| Compound | Space group | Case | Theory | Mean separation of the defect's boron atom from 3 neighbouring carbon atoms [angstrom] |
|---|---|---|---|---|
| 3C-SiC | #216 | boron incorporated on the silicon sublattice paired with a carbon vacancy, 3C polytype, defect charge +1, C_3v-symmetric configuration | PBEsol at r2SCAN's lattice | 1.632 |